| compound | symmetry | theory | result |
|---|---|---|---|
| spinel CdRh2O4 | - | r2SCAN | ρ 7.46 g/cm³; E_hull (compound itself excluded from the hull) -52 meV/atom; cohesive energy 4.38 eV atom⁻¹ |
| K4Na12In4GeTe12 | I23, #197 | r2SCAN | shear modulus μ 6 GPa; Young's modulus 15 GPa |
| NiBi2 | Fm-3m, #225 | optB88-vdW | net magnetic moment μ 0.00 μB per atom |
| ZnNi4O5 | R-3m | r²SCAN+U | ρ 6.30 g/cm³; E_hull (compound itself excluded from the hull) 129 meV/atom |
| GaAlO3 | P63/mmc, #194 | HSE06 | ΔHf -2.50 eV atom⁻¹ |
| Li2Mg4Pd4GeSb3 | Cmm2 | r²SCAN+rVV10 | ρ 6.45 g/cm³; E_hull (compound itself excluded from the hull) 38 meV/atom; cohesive energy 3.53 eV atom⁻¹; total DOS at the Fermi energy 0.25 per eV per atom |
| K2MgSiO4 | Pca21, #29 | r²SCAN+rVV10 | ΔHf -2.71 eV atom⁻¹ |
| LiBa3Ca4 | R-3m, #166 | r2SCAN | net transport spin polarization along the majority-spin direction 0.00 %; smallest principal value of the plasma frequency tensor 1.73 eV; plasma frequency maximized over polarization directions 1.97 eV; bulk resistivity times mean free path, ρ0λ 36.4 10⁻¹⁶ Ω m²; product of bulk resistivity and mean free path along the most favourable axis 31.5 10⁻¹⁶ Ω m²; ρλ figure of merit along the least favorable axis 39.5 10⁻¹⁶ Ω m² |